Computed values

Crystal, Case, Functional, Result
second intermediate in the aqueous cleavage of the Si-P bond of SiF3-PH2 (a cluster model of phosphorus-doped silicon) by water, "3 further explicit waters, in pure water, associative path; at this point: adduct", ωB97M-V/SMD//B3LYP-D4, Wiberg bond order between the central Si and the leaving P 0.88; IAO net charge q(Si) of the central atom 1.75 e; IAO partial charge of the leaving phosphorus atom -0.22 e; WBI of the newly formed Si–O bond 0.66
first intermediate in the aqueous cleavage of the Si-P bond of SiF3-PH2 (a cluster model of phosphorus-doped silicon) by water, "3 further explicit waters, in pure water, associative path; at this point: adduct", ωB97M-V/SMD//B3LYP-D4, Wiberg bond order between the central Si and the leaving P 0.91; IAO net charge q(Si) of the central atom 1.76 e; IAO partial charge of the leaving phosphorus atom -0.22 e; WBI of the newly formed Si–O bond 0.56
second transition state in the aqueous oxidation of the Si-P bond of SiH2(OH)-PH2 (a cluster model of phosphorus-doped silicon) by H2O2, "3 further explicit waters, etchant at 1 mol/L, multistep oxidation; at this point: 2 H transfers", ωB97M-V/SMD//B3LYP-D4, Wiberg bond order between the central Si and the leaving P 0.92; IAO net charge q(Si) of the central atom 1.00 e; IAO partial charge of the leaving phosphorus atom -0.21 e
the second transition state in the aqueous cleavage of the Si-P bond of Si(OH)3-PH2 (a cluster model of phosphorus-doped silicon) by HF2⁻, "3 further explicit waters, etchant at 1 mol/L, associative path; at this point: Si-P breaks", ωB97M-V/SMD//B3LYP-D4, Wiberg bond order between the central Si and the leaving P 0.31; IAO net charge q(Si) of the central atom 1.87 e; IAO partial charge of the leaving phosphorus atom -0.55 e